- GaAl2N2As [No. 156], point defect Hg(Al) (site 3 of 4), substitution level 1/16: MACE-MPA-0 (machine-learned potential) substitution energy E_sub 5.0 eV
- Mg4In3 [No. 176], point defect Pb(Mg) (next to 9 In and 3 Mg), substitution level 1/16: HSE06 (remark: doubtful) substitution energy E_sub 0.4 eV
- pseudowollastonite-type strontium metasilicate, point defect Lu(Sr) (site 2 of 2), substitution level 1/6: r²SCAN+rVV10 substitution energy E_sub 2.2 eV
- ScGa2AlN4 [Cmmm], Ti substituting for Ga, 1 in 8: r2SCAN substitution energy E_sub -2.7 eV